First-principles data

Task: estimate the harmonic transition-state theory on optB88-vdW//rev-vdW-DF2 result for the reaction Mo(N(CH3)2)3* → Mo(N(CH3)2)2* + N(CH3)2* on Mo(321) (remark: the same calculation in rev-vdW-DF2 missed its lab check on barriers).
Answer: log10 of the forward rate constant in s⁻¹ (200 °C) 12.7, log10 of the forward rate constant in s⁻¹ (300 °C) 12.7, log10 of the forward rate constant in s⁻¹ (400 °C) 12.7 and log10 of the backward rate constant in s⁻¹ (300 °C, per site at unit coverages) 0.0

Q: What does harmonic transition-state theory on optB88-vdW//rev-vdW-DF2 give for the reaction CN* → C* + N* on Ru(0001) precovered with 3.9 CN per nm² (1.02 nm² cell) (remark: the same calculation in rev-vdW-DF2 missed its lab check on clean surfaces' barriers)?
A: The log10 of the forward rate constant in s⁻¹ (200 °C) is -4.3, the log10 of the forward rate constant in s⁻¹ (300 °C) is -1.4, the log10 of the forward rate constant in s⁻¹ (400 °C) is 0.6 and the log10 of the backward rate constant in s⁻¹ (300 °C, per site at unit coverages) is -4.1.